1. Sc2Y (space group P6/mmm): PBEsol electronic DOS in a window of about ±0.2 eV centered on the Fermi energy 2.042 states/eV per atom, average vF 2.112 10⁵ m/s, direction-averaged Drude plasma frequency 3.497 eV, free-carrier plasma energy in the ab plane 3.315 eV, ħω_p,c 3.834 eV, bulk resistivity × MFP, directional mean 10.33 10⁻¹⁶ Ω m²